Calculated properties

- lithium thiophosphate (Li3PS4) [I-42m, tetragonal], -0.75% biaxial strain in the (110) plane: GLLB-SC mean electron mass 1.33 m_e
- VTaK2O6 [Amm2, orthorhombic], -0.75% biaxial strain in the (001) plane: PBEsol lattice constant a 7.536 Å, lattice constant b 5.612 Å, lattice constant c 5.757 Å, density 5.540 g/cm³, mean distance to the nearest neighbour 1.991 Å, shortest distance from K to its first shell of neighbours 2.698 Å